Task: estimate the HSE06 on r2SCAN+rVV10 geometries result for strontium-doped ZrO2 in the polar Pca2_1 phase, Sr on 3.12% of cation sites with compensating V_O on 1.56% of O sites ((001) film, +3% epitaxial strain, one Zr31SrO63 SQS supercell) (remark: not checked against measurements).
Answer: computed band gap (counting any defect levels) 4.95 eV

Task: estimate the PBEsol result for layered hexagonal AlN doped with 25 cat% Lu, held flat (zero stress, one Al36Lu12N48 special quasirandom structure (SQS)) (remark: the same calculation in HSE06 missed its lab check).
Answer: computed band gap (counting any defect levels) 1.81 eV

Task: estimate the PBEsol result for B1-phase AlN with Zn occupying 12.5% and Zr occupying 12.5% of cation sites (zero stress, one Al36Zn6Zr6N48 special quasirandom structure (SQS)) (remark: the same calculation in HSE06 missed its lab check).
Answer: computed band gap (counting any defect levels) 1.34 eV

Task: estimate the HSE06 result for wurtzite Al0.75Sc0.25N with Ca on 2.08% of the cation sites and Hf on 2.08% of the cation sites (stress-free, one quasi-random Al34Sc12HfCaN48 cell) (remark: this method missed its lab check).
Answer: computed band gap (counting any defect levels) 4.72 eV

Task: estimate the HSE06 on r2SCAN+rVV10 geometries result for the antipolar Pbca phase of ZrO2 with Ca substituted on 3.12% of the cation sites and 1.56% of the O sites vacant for charge compensation (Zr31CaO63 SQS supercell, one configuration, matched to the polar phase's (111) plane at +3% biaxial strain, own lowest-energy orientation) (remark: not checked against measurements).
Answer: computed band gap (counting any defect levels) 5.20 eV

Task: estimate the HSE06 result for P42/nmc-phase Hf0.5Zr0.5O2 whose cation sites are 6.25% Mn and whose O sites are 3.12% vacant, the vacancies compensating the dopant (zero stress, one Hf15Zr15Mn2O62 special quasirandom structure (SQS)) (remark: not checked against measurements).
Answer: computed band gap (counting any defect levels) 4.24 eV

Task: estimate the r2SCAN+rVV10 result for P21/c ZrO2 with 6.25% of the cations replaced by La and 6.25% by Ta (zero stress, one Zr28La2Ta2O64 special quasirandom structure (SQS)) (remark: not checked against measurements).
Answer: computed band gap (counting any defect levels) 4.01 eV

Q: What does HSE06 on r2SCAN+rVV10 geometries give for ZrO2 in the polar orthorhombic Pca2_1 structure with Gd replacing 6.25% and Sc replacing 6.25% of the cations, charge-balanced by vacancies on 3.12% of the O sites (zero stress, one Zr28Gd2Sc2O62 special quasirandom structure (SQS)) (remark: not checked against measurements; a more distorted form of the stress-free polar phase is lower; 4f levels left out)?
A: The computed band gap (counting any defect levels) is 5.04 eV.